Simulation summary

Compound, Symmetry, Case, Functional, Remark, Result
HgZn2S3, Fdd2, interstitial H, r2SCAN with HSE06 band edges, further charges may be stable, transition level above valence band (+1/-1) 2.06 eV; transition level below conduction band (+1/-1) 0.04 eV
zinc-blende silicon carbide, -, Al substituting for Si, HSE06, -, net spin moment (charge -1) 0 μB
Ti7SiN8, Fm-3m, "neutral Si vacancy, Si-rich", r²SCAN, -, formation energy -2.03 eV
cubic CuNbF6 (100), Fm-3m, "F-terminated, with CuNbF4 beneath, from the bulk band edges", HSE06, -, ionization energy 6.26 eV
monoclinic Ba3F8 (010), Cm, "terminated by a half-occupied layer of BaF2, with F beneath, from the bulk band edges", HSE06, -, electron affinity 4.95 eV
rhombohedral Cu3MgFe2O8 (11-20), R-3m, "terminated by a half-occupied layer of Cu2O4, with CuMgFe2O4 beneath", r²SCAN, -, moment within spheres of topmost atoms (Cu) 0.11 μB; moment within spheres of topmost atoms (Fe) 3.38 μB
monoclinic Sr3ZnCoO6 (001), C2/c, "Sr-terminated, with O beneath, from the bulk band edges", r2SCAN+U, -, ionization energy 4.20 eV
monoclinic Hf2RhIrAs2, Pm, "Hf vacancy, lattice site 1a (0 0 0), growth environment most favourable for its incorporation", r2SCAN with HSE06 band edges, -, formation energy with Fermi level at valence band top (charge +1) 2.15 eV; formation energy with Fermi level at valence band top (charge 0) 2.48 eV; formation energy with Fermi level at valence band top (charge -1) 2.95 eV; formation energy with Fermi level at valence band top (charge -2) 3.58 eV; formation energy with Fermi level at valence band top (charge -3) 4.37 eV; formation energy with Fermi level at valence band top (charge -4) 5.22 eV
K3H5P4O14, C2/c, "(110) surface, ending in H (out of KHPO2) over half a plane of O, HPO, K, O, O, O, half a plane of O, HPO, KPO2 (out of KHPO2) and O, from the bulk band edges", HSE06, -, electron affinity 0.33 eV
monoclinic Sc6Zr2O (001), C2/m, "terminated by a half-occupied layer of O, with 2 Sc beneath", r²SCAN, -, surface energy 1.20 J/m2
X2-LSO, -, "Zr substituting for Lu, on the 8f position with (x, y, z) = (0.14, 0.12, 0.84)", r2SCAN with HSE06 band edges, -, transition level above valence band (+1/0) 5.29 eV; transition level below conduction band (+1/0) 0.96 eV; transition level above valence band (0/-1) 6.11 eV; transition level below conduction band (0/-1) 0.14 eV
huntite (CaMg3(CO3)4), -, "O vacancy, on the 18f position with (x, y, z) = (0.01, 0.21, 0.18)", r2SCAN with HSE06 band edges, further charges may be stable, unpaired electrons (charge +2) 0.00; unpaired electrons (charge 0) 0.00; unpaired electrons (charge -1) 1; unpaired electrons (charge -2) 0.00
beta-HgS, F-43m, "F on S's site, in the growth that favours it most", r2SCAN+rVV10 with HSE06 band edges, -, formation energy with Fermi level in mid gap 0.30 eV
zinc-blende GaAs, F-43m, In on Ga's site next to O on As's site, HSE06, -, metastable transition level above valence band (+1/0) 1.00 eV; metastable transition level below conduction band (+1/0) 0.35 eV; metastable transition level above valence band (0/-1) 0.71 eV; metastable transition level below conduction band (0/-1) 0.64 eV
chalcopyrite copper aluminum disulfide, -, Mn substituting for Cu, r2SCAN with HSE06 band edges, -, unpaired electrons (charge +1) 5; unpaired electrons (charge 0) 4
tetragonal CdZnSe2, P-4m2, F substituting for Se, r2SCAN+rVV10 with HSE06 band edges, -, emission width at 300 K (hole capture at charge -1) 0.40 eV
monoclinic YSbSe3, P21/m, Sb vacancy, r2SCAN+rVV10 with HSE06 band edges, -, zero phonon line (electron capture at charge -2) 0.91 eV; relaxation energy (electron capture at charge -2) 0.31 eV; mean phonon energy (electron capture at charge -2) 24 meV; lower bound on the Huang Rhys factor (electron capture at charge -2) 12.9; classical barrier to nonradiative capture (electron capture at charge -2) 0.29 eV; emission peak if radiative (electron capture at charge -2) 0.60 eV
trigonal GaAlN2 (11-20), P3m1, "GaAlN2-terminated, with GaAlN2 beneath, from the bulk band edges", HSE06, -, electron affinity 2.30 eV
GaAlSb2, I-42d, Al vacancy, r2SCAN+rVV10 with HSE06 band edges, further charges may be stable, transition level above valence band (+1/-1) 0.14 eV; transition level below conduction band (+1/-1) 1.28 eV; transition level above valence band (-1/-2) 0.43 eV; transition level below conduction band (-1/-2) 0.99 eV; transition level above valence band (-2/-3) 0.68 eV; transition level below conduction band (-2/-3) 0.73 eV
garnet YAG, -, "Ni hopping between interstitial positions, q = 0", RPA+ on r2SCAN's orbitals, this method missed its lab check, migration barrier (in all three dimensions) 0.70 eV
tetragonal LaCuAl3 (101), I4mm, "La-terminated, with Al and Al beneath", r²SCAN, -, work function 2.24 eV
monoclinic KSi2P3, C2/c, "O substituting for P, on the 8f position with (x, y, z) = (0.17, 0.06, 0.94)", r2SCAN with HSE06 band edges, -, transition level above valence band (+1/0) 1.64 eV; transition level below conduction band (+1/0) 0.04 eV
G-phase V6Ni16Si7 (111), -, "terminated by 3 Ni, with Ni2Si4 beneath", r²SCAN, -, work function 4.70 eV
monoclinic HfZrO4 (HZO), Pc, "Ga substituting for Hf next to Y substituting for Hf, ordered alloy", HSE06, some electrons of Ga_Hf–Y_Hf(-4) may be the host's own; the host may rearrange around Ga_Hf–Y_Hf(-4), net spin moment (charge -4) 0 μB